{"formula": "monoclinic ZrO2", "sg": "P21/c", "case": "C on O's site next to Ge on Zr's site, charge +1, spin 1/2, on the O site with 4 Zr at a mean 2.21 Å, about C1 symmetry, nucleus: O with 1 C at 1.41 Å and 3 Zr at 2.15 to 2.43 Å, 1.41 Å from the atom with the most spin", "xc": "PBEsol on HSE06 geometries", "remark": "this charge is never the stable one", "¹⁷O A_iso [MHz]": -6.80, "¹⁷O anisotropic hfi parameter (A∥ − a)/2 [MHz]": -22.1, "e²qQ/h for ¹⁷O [MHz]": -6.72, "Voronoi atomic spin population ρ [electrons]": 0.132}
{"formula": "rutile GeO₂", "case": "arsenic-vacancy pair (As_Ge–Vac_O), charge 0, spin 1/2, about Cs symmetry, nucleus: O with 3 Ge at 1.86 to 1.96 Å, 1.96 Å from the atom with the most spin, mean of 2 alike", "xc": "DFT-HSE06", "remark": "this charge is never the stable one", "¹⁷O A_iso [MHz]": -86.7, "¹⁷O anisotropic hfi parameter (A∥ − a)/2 [MHz]": -8.61, "e²qQ/h for ¹⁷O [MHz]": 7.83, "nuclear quadrupole coupling asymmetry η": 0.08, "Voronoi atomic spin population ρ [electrons]": 0.061, "local s-channel spin population (PAW-sphere projection) [electrons]": 0.010}
{"formula": "α-Al₂O₃", "sg": "No. 167", "case": "magnesium-magnesium pair (Mg_Al–Mg_Al), charge -1, spin 1/2, about C1 symmetry, nucleus: O with 2 Al at 1.83 to 1.95 Å and 2 Mg at 2.02 to 2.29 Å, with the most spin", "xc": "r²SCAN on HSE06 geometries", "remark": "in a test radical the isotropic part was over 25% off the all-electron value", "¹⁷O A_iso [MHz]": -77.0, "¹⁷O anisotropic hfi parameter (A∥ − a)/2 [MHz]": -98.3}
{"formula": "hexagonal La₂O₃", "sg": "No. 164", "case": "tin replacing lanthanum (Sn_La), charge 0, spin 1/2, about C3v symmetry, nucleus: O with 1 Sn at 2.09 Å and 3 La at 2.46 to 2.56 Å, 2.09 Å from the atom with the most spin, mean of 3 alike", "xc": "r²SCAN on HSE06 geometries", "remark": "this charge is never the stable one; in a test radical the isotropic part was over 25% off the all-electron value", "¹⁷O A_iso [MHz]": -68.7, "¹⁷O anisotropic hfi parameter (A∥ − a)/2 [MHz]": -17.8}
{"formula": "zircon-type ZrSiO₄", "case": "oxygen divacancy (Vac_O–Vac_O), charge -3, spin 1/2, about C1 symmetry, nucleus: O with 1 Si at 1.61 Å and 2 Zr at 2.18 to 2.42 Å, 3.73 Å from the atom with the most spin", "xc": "PBEsol on HSE06 geometries", "¹⁷O A_iso [MHz]": -4.93, "¹⁷O anisotropic hfi parameter (A∥ − a)/2 [MHz]": -0.93, "Voronoi atomic spin population ρ [electrons]": 0.018}
{"formula": "beta-Ga₂O₃", "case": "calcium-titanium pair (Ca_Ga–Ti_Ga), charge +1, spin 1/2, on the Ga site with 6 O at a mean 2.00 Å and the Ga site with 6 O at a mean 2.00 Å, about C1 symmetry, nucleus: O with 2 Ga at 1.91 to 2.07 Å and 1 Ca at 2.30 Å, with the most spin", "xc": "DFT-HSE06", "¹⁷O A_iso [MHz]": -55.1, "¹⁷O anisotropic hfi parameter (A∥ − a)/2 [MHz]": -126, "e²qQ/h for ¹⁷O [MHz]": -14.1, "nuclear quadrupole coupling asymmetry η": 0.56, "Voronoi atomic spin population ρ [electrons]": 0.849, "local s-channel spin population (PAW-sphere projection) [electrons]": 0.013}
{"formula": "HfZrO4", "sg": "Pc", "case": "Rh on Hf's site, polar orthorhombic phase, Hf and Zr in alternate (001) planes, charge 0, spin 1/2, about C1 symmetry, nucleus: O with 1 Rh at 1.98 Å, 1 Zr at 2.21 Å and 1 Hf at 2.22 Å, 1.98 Å from the atom with the most spin", "xc": "DD-PBE0 on HSE06 geometries", "¹⁷O A_iso [MHz]": -8.42, "¹⁷O anisotropic hfi parameter (A∥ − a)/2 [MHz]": -18.2, "e²qQ/h for ¹⁷O [MHz]": -5.73, "Voronoi atomic spin population ρ [electrons]": 0.104}
{"formula": "baddeleyite-type HfO₂", "case": "mercury replacing hafnium (Hg_Hf), charge -1, spin 1/2, about C1 symmetry, nucleus: O with 3 Hf at 2.05 to 2.14 Å, 2.67 Å from the atom with the most spin", "xc": "DD-PBE0 on HSE06 geometries", "¹⁷O A_iso [MHz]": -3.85, "¹⁷O anisotropic hfi parameter (A∥ − a)/2 [MHz]": -4.74, "e²qQ/h for ¹⁷O [MHz]": -0.57, "Voronoi atomic spin population ρ [electrons]": 0.027}
{"formula": "alpha-quartz SiO₂", "case": "sulfur-vacancy pair (S_O–Vac_O), charge +1, spin 1/2, about C1 symmetry, nucleus: O with 2 Si at 1.61 to 1.62 Å, 3.19 Å from the atom with the most spin", "xc": "DFT-HSE06", "remark": "this charge is never the stable one", "¹⁷O A_iso [MHz]": -13.1, "¹⁷O anisotropic hfi parameter (A∥ − a)/2 [MHz]": -1.77, "e²qQ/h for ¹⁷O [MHz]": -5.44, "nuclear quadrupole coupling asymmetry η": 0.23, "Voronoi atomic spin population ρ [electrons]": 0.026, "local s-channel spin population (PAW-sphere projection) [electrons]": 0.002}
{"formula": "anatase TiO2", "sg": "I41/amd", "case": "Bi on Ti's site, charge 0, spin 1/2, about D2d symmetry, nucleus: O with 2 Ti at 1.97 to 1.99 Å and 1 Bi at 2.18 Å, 2.18 Å from the atom with the most spin, mean of 2 alike", "xc": "DD-PBE0 on HSE06 geometries", "remark": "this charge is never the stable one", "¹⁷O A_iso [MHz]": -21.1, "¹⁷O anisotropic hfi parameter (A∥ − a)/2 [MHz]": -18.1, "e²qQ/h for ¹⁷O [MHz]": 3.56, "Voronoi atomic spin population ρ [electrons]": 0.111}
{"formula": "wurtzite ZnO", "sg": "P63mc", "case": "Re on Zn's site, charge +3, spin 1, about C3v symmetry, nucleus: O with 1 Re at 2.00 Å and 3 Zn at 2.09 Å, 2.0 Å from the atom with the most spin", "xc": "DD-PBE0 on HSE06 geometries", "¹⁷O A_iso [MHz]": -3.43, "¹⁷O anisotropic hfi parameter (A∥ − a)/2 [MHz]": 5.31, "e²qQ/h for ¹⁷O [MHz]": -2.61, "Voronoi atomic spin population ρ [electrons]": 0.123}
{"formula": "B1 MgO", "case": "fluorine-titanium pair (F_O–Ti_Mg), charge 0, spin 3/2, about Cs symmetry, nucleus: O with 6 Mg at 2.09 to 2.11 Å, 3.58 Å from the atom with the most spin", "xc": "DFT-HSE06", "¹⁷O A_iso [MHz]": -17.1, "¹⁷O anisotropic hfi parameter (A∥ − a)/2 [MHz]": -1.23, "e²qQ/h for ¹⁷O [MHz]": 0.27, "nuclear quadrupole coupling asymmetry η": 0.31, "Voronoi atomic spin population ρ [electrons]": 0.033, "local s-channel spin population (PAW-sphere projection) [electrons]": 0.005}